Calculated properties

thermal ALD of RuSi on Ru/Si-terminated CsCl-type RuSi(110) from Ru(EtCp)2, then SiCl4, then H2, doses: 10 Pa for 2 s then 100 Pa for 10 s then 100 Pa for 10 s, with 5 s purges by a mean-field microkinetic model on r²SCAN+rVV10//rev-vdW-DF2 (worse than guessing on published processes) (remark: this model missed its lab check; growth from the precursor alone may be false; the model has no sink for the precursor's carbon, so any that stays limits growth; some by-products' volatility is assumed; no growth of RuSi, with solid SiC favoured; that may be false, as this functional puts deposition too far uphill) -> net Ru growth per cycle (300 °C) 0.00 atoms/nm², net Si growth per cycle (300 °C) 0.0054 atoms/nm²
thermal ALD of Ru on Ru(0001) from Ru(CH2CHCHCH2)(PhEt), then O2, then H2, doses: 10 Pa for 2 s then 100 Pa for 10 s then 100 Pa for 10 s, with 5 s purges, PhEt: ethylbenzene by a mean-field microkinetic model on rev-vdW-DF2 (worse than guessing on published processes) (remark: this model missed its lab check; the precursor already loosens a ligand as it lands; the model has no sink for the precursor's carbon, so any that stays limits growth; self-limited growth) -> net Ru growth per cycle (200 °C) 1.7 atoms/nm², net Ru growth per cycle (400 °C) 1.7 atoms/nm²